First-principles data

formula  symmetry  method  modulus of rigidity [GPa]  Young's modulus E [GPa]  lab value
SiB6 (silicon hexaboride)  R-3m  r2SCAN meta-GGA  89  222  SiB6 (phase not stated): Young's modulus = 330 GPa
LuCu2O4  I4_1/a  r2SCAN+U+rVV10  78  205  -
HfTa2ZnC2  P6_3/mmc  r2SCAN meta-GGA  129  318  -
Li4CaMo3O12  I-42d  r2SCAN meta-GGA  29  76  -